With r2SCAN, we obtain for the recoil ejection of AlBr2 from the surface of initially clean Al(111) with 7.3 Br atoms added per nm² (surface-normal impulse toward the vacuum on all of AlBr$_2$, linked to the slab by 2 Al–Br bonds, its Al located 1.27 Å below the uppermost atom, 0.83 nm² cell at 0 K) a mean length of its Al-Br bonds to the surface before the kick of 2.38 Å, a pre-kick mean Al-Br bond length in the group of 2.26 Å, a summed Bader atomic charges of the moiety before the momentum kick of 0.75 e, a net atomic charge from Bader analysis of the Al atom about to be kicked of 2.27 e and an average QTAIM charge of the Br atoms directly bonded to it before the impulse of -0.80 e.